Calculated properties

Compound, Space group, Theory, Net moment [μB per atom]
V2Ni3Ge, "P6_3/mmc, No. 194", r2SCAN meta-GGA, 0.7
LiV2F6, P-31c, r²SCAN+rVV10, 0.6
NiCo(TeO3)2, P3, r²SCAN+U, 0.0
SrHS(OH), "P2_1/m, No. 11", r²SCAN+rVV10, 0.0